Computed values

DD-PBE0 on HSE06 geometries predicts that the Ca-Ti pair (Ca_Al–Ti_Al) in wurtzite AlN (charge -1, spin 1/2, about Cs symmetry, nucleus: Ti with 4 N at 1.90 to 2.05 Å, part of the defect and with the most spin) has a Voronoi atomic spin population ρ of 0.870 electrons.
HSE06 predicts that Tc on Hf's site in monoclinic HfO2 (charge +2, spin 1/2, about C1 symmetry, nucleus: Tc with 7 O at 1.82 to 2.27 Å, part of the defect and with the most spin) has a Voronoi atomic spin population ρ of 0.816 electrons, an integrated s spin density inside the atomic PAW sphere of 0.004 electrons, a p-orbital spin population in the atom's PAW sphere of 0.004 electrons and a N_d↑ − N_d↓ in the atom's PAW sphere of 0.789 electrons.
DD-PBE0 on HSE06 geometries predicts that a substitutional Pt impurity at the Hf site (Pt_Hf) in HfZrO₄ (space group Pc, #7) (polar orthorhombic phase, Hf and Zr in alternate (001) planes, charge +1, spin 1/2, about C1 symmetry, nucleus: Pt with 6 O at 1.92 to 2.06 Å, part of the defect, 1.92 Å from the atom with the most spin) has a Voronoi atomic spin population ρ of 0.295 electrons.
r²SCAN on HSE06 geometries predicts that Cd on Si's site in alpha-quartz SiO2 (space group P3221) (charge +1, spin 3/2, about C1 symmetry, nucleus: Si with 4 O at 1.59 to 1.66 Å, 3.78 Å from the atom with the most spin) (remark: a lower, rearranged state exists) has a Voronoi atomic spin population ρ of -0.012 electrons.